AlV2C (P6_3/mmc, hexagonal), vacancy-mediated Sn diffusion, occupying the Al lattice site, associated with a missing Al atom / DFT-r2SCAN (remark: not checked against measurements; activation energies built on it missed their lab check) / activation energy for migration within the (001) plane: 0.85 eV / energy of the highest solute–vacancy exchange transition state above the lowest-energy solute–vacancy pair: 0.63 eV
anatase TiO2 (I4_1/amd, tetragonal), Br diffusing interstitially, path: the lowest for long-range travel within one plane, charge -1 / DFT-HSE06 (remark: not checked against measurements) / migration barrier: 0.87 eV / migration volume ΔV_m = ∂E_m/∂P: -5.4 Å^3 / strain derivative of the migration barrier for biaxial strain in the (001) plane (tensile positive): -101 meV/% / min. dE_m/dε over orientations (uniaxial stress ∥ [100], tensile ε > 0): -112 meV/% / highest change in migration barrier per unit tensile strain over all orientations, uniaxial stress along [100]: 32 meV/%
Au (Fm-3m, cubic), migration of the Mg_Au–V_Au pair, path: the lowest for long-range travel / DFT-r2SCAN / migration barrier: 0.50 eV
Pd2Si (P-62m, hexagonal), vacancy-mediated Hf diffusion, occupying the Pd lattice site, associated with a missing Pd atom / PBEsol on r2SCAN geometries (remark: not checked against measurements; activation energies built on it missed their lab check) / activation energy for migration within the (001) plane: 1.60 eV / upper bound on the migration barrier for three-dimensional diffusion: 2.11 eV / energy of the highest solute–vacancy exchange transition state above the lowest-energy solute–vacancy pair: 1.52 eV
diffusion of the pair of substitutional Cl and a vacancy on Si sites along the coincidence interface of tetragonal MoSi2(110) with Ti-terminated TiN(111), matched at 4:9 surface cells, rotated by 0.1°, TiN strained by 0.9% and 0.6% / DFT-PBEsol (remark: the same calculation in r2SCAN missed its lab check; an idealized interface) / migration barrier along [-111]: 3.57 eV / E_m (in-plane, ⊥ [-111]): 3.57 eV / migration barrier along the easiest direction, referenced to bulk: 2.17 eV / migration barrier in the easiest direction minus the bulk's, plus the segregation energy: -0.15 eV
TiSi (Pnma, orthorhombic), vacancy-mediated Rh diffusion, Ti-site substitution plus Ti vacancy, b < c < a cell convention / PBEsol on r2SCAN geometries (remark: not checked against measurements; activation energies built on it missed their lab check) / migration energy along [010]: 3.28 eV / upper bound on the migration barrier for three-dimensional diffusion: 3.75 eV / energy of the highest solute–vacancy exchange transition state above the lowest-energy solute–vacancy pair: 2.01 eV
diffusion of the pair of substitutional Ge and a vacancy on Al sites along the Σ5 (310)[001] symmetric tilt grain boundary in CsCl-type IrAl / DFT-r2SCAN (remark: not checked against measurements) / migration barrier along [001]: 1.28 eV / migration barrier along [1-30]: 3.96 eV / migration barrier along the easiest direction, referenced to bulk: -1.33 eV / migration barrier in the easiest direction minus the bulk's, plus the segregation energy: -1.90 eV
TiSi2 (Cmcm, orthorhombic), vacancy-mediated Mo diffusion, on the Ti site, paired with a V_Ti, axes a < c < b / RPBE on r2SCAN geometries (remark: not checked against measurements; activation energies built on it missed their lab check) / migration energy along [001]: 4.89 eV / upper-bound migration barrier for diffusion in the (010) plane: 5.08 eV / upper bound on the migration barrier for three-dimensional diffusion: 6.40 eV / energy of the highest solute–vacancy exchange transition state above the lowest-energy solute–vacancy pair: 4.91 eV
Nb2N (P-31m), Mg migration by the interstitial mechanism / optB86b-vdW on r2SCAN geometries (remark: not checked against measurements) / activation energy for migration within the (001) plane: 1.19 eV / 3D migration barrier: 1.45 eV / solution energy at the highest saddle point, relative to bulk Mg: 7.76 eV
TaN (P-6m2), Pt migration by the interstitial mechanism / DFT-r2SCAN (remark: not checked against measurements; a lower path may be missing) / activation energy for migration within the (001) plane: 3.04 eV / upper bound on the migration barrier for three-dimensional diffusion: 4.46 eV / solution energy at the highest saddle point, relative to bulk Pt: 15.15 eV / diffusion barrier between interstitial sites, excluding paths that rest on a host atom's site: 1.67 eV
HfC (Fm-3m, cubic), Mo diffusing interstitially / optB86b-vdW on r2SCAN geometries (remark: not checked against measurements) / 3D migration barrier: 0.69 eV / solution energy at the highest saddle point, relative to bulk Mo: 10.53 eV
Al3Ru2 (I4/mmm, tetragonal), vacancy-mediated Ni diffusion, occupying the Ru lattice site, associated with a missing Ru atom / DFT-r2SCAN (remark: not checked against measurements; an upper bound; activation energies built on it missed their lab check) / activation energy for migration within the (001) plane: 3.33 eV / upper bound on the migration barrier for three-dimensional diffusion: 6.19 eV / energy of the highest solute–vacancy exchange transition state above the lowest-energy solute–vacancy pair: 2.66 eV
BN (F-43m, cubic), migration of the Sn_B–V_B pair, path: the lowest for long-range travel, charge -2 / DFT-HSE06 (remark: not checked against measurements) / migration barrier: 4.21 eV / migration volume ΔV_m = ∂E_m/∂P: 1.2 Å^3 / biaxial strain sensitivity of the activation energy for migration, (001) plane, tension positive, signed minimum over orientations: -156 meV/% / strain derivative of the migration barrier for biaxial strain in the (001) plane (tensile positive), maximum over orientations: 174 meV/% / min. dE_m/dε over orientations (uniaxial stress ∥ [110], tensile ε > 0): -139 meV/% / highest change in migration barrier per unit tensile strain over all orientations, uniaxial stress along [110]: 127 meV/%
HfN (Fm-3m, cubic), Sb diffusing interstitially / DFT-r2SCAN (remark: not checked against measurements) / 3D migration barrier: 3.69 eV / solution energy at the highest saddle point, relative to bulk Sb: 16.27 eV / true interstitial energy above the ground-state configuration on a host lattice site: 3.42 eV / diffusion barrier between interstitial sites, excluding paths that rest on a host atom's site: 0.44 eV
RuTi (Pm-3m), Ni migration by the vacancy mechanism, on Ti's site, paired with a vacancy of Ti / optB86b-vdW on r2SCAN geometries (remark: not checked against measurements; an upper bound; activation energies built on it missed their lab check) / 3D migration barrier: 2.58 eV / energy of the highest solute–vacancy exchange transition state above the lowest-energy solute–vacancy pair: 2.17 eV
diffusion of the interstitial B in bulk L12 Al3Sc / DFT-r2SCAN (remark: not checked against measurements) / migration energy: 1.74 eV
Nb (Im-3m, cubic), migration of the Ti_Nb–V_Nb pair, path: the lowest for long-range travel / RPBE (remark: an unconfirmed saddle) / migration barrier: 0.51 eV
in-plane migration of the substitutional W plus Rh-site vacancy pair along the Σ3 (112)[1-10] symmetric tilt boundary of RhAl with the CsCl structure / DFT-r2SCAN (remark: not checked against measurements) / migration barrier along [1-10]: 3.74 eV
TaTiN2 (I4_1/amd, tetragonal), Rh diffusing interstitially, alloy with ordered site occupancies / PBEsol on r2SCAN geometries (remark: not checked against measurements) / migration energy along [100]: 0.79 eV / 3D migration barrier: 0.89 eV / solution energy at the highest saddle point, relative to bulk Rh: 8.95 eV
AlOs (Pm-3m, cubic), vacancy-mediated vanadium diffusion, from substitutional V on the Os sublattice plus an Os vacancy, the most stable pair having V on an Al site / DFT-r2SCAN (remark: not checked against measurements; an upper bound; activation energies built on it missed their lab check) / 3D migration barrier: 2.98 eV / energy of the highest solute–vacancy exchange transition state above the lowest-energy solute–vacancy pair: 2.10 eV
diffusion of the pair of substitutional B and a vacancy on Si sites along the (114)[1-10] symmetric tilt grain boundary in C11b MoSi2 / DFT-PBEsol (remark: not checked against measurements) / migration barrier along [1-10]: 1.43 eV / migration barrier along [22-1]: 2.72 eV / migration barrier along the easiest direction, referenced to bulk: 0.82 eV / migration barrier in the easiest direction minus the bulk's, plus the segregation energy: -2.58 eV
NiSi2 (Fm-3m), Ti migration by the vacancy mechanism, on Ni's site, paired with a vacancy of Ni / optB86b-vdW on r2SCAN geometries (remark: not checked against measurements; an upper bound; activation energies built on it missed their lab check) / 3D migration barrier: 2.03 eV / energy of the highest solute–vacancy exchange transition state above the lowest-energy solute–vacancy pair: 2.03 eV
diffusion of the pair of substitutional C and a vacancy on N sites along the Σ5 (310)[001] symmetric tilt grain boundary in rock-salt TiN / DFT-r2SCAN (remark: not checked against measurements) / migration barrier along [001]: 3.37 eV / migration barrier along [1-30]: 3.52 eV / migration barrier along the easiest direction, referenced to bulk: -1.18 eV / migration barrier in the easiest direction minus the bulk's, plus the segregation energy: -1.69 eV
Re (P6_3/mmc, hexagonal), vacancy-mediated Y diffusion, occupying the Re lattice site, associated with a missing Re atom / PBEsol on r2SCAN geometries (remark: not checked against measurements) / migration energy along [001]: 2.14 eV / upper bound on the migration barrier for three-dimensional diffusion: 2.17 eV / energy of the highest solute–vacancy exchange transition state above the lowest-energy solute–vacancy pair: 2.14 eV